Computed values

formula; system; theory; minimum interatomic distance between O of the adsorbed molecule and W of the substrate surface [angstrom]; net Bader charge on the adsorbed molecule [e]
bare W(110); "H2O adsorbed on a full inhibitor layer of 2,2,6,6-tetramethyl-3,5-heptanedione (enol) (bound by Hthd → C11H19O2* + ½ H2; 1.3 per nm²), 1.48 nm² cell"; r²SCAN+rVV10; 2.36; -0.03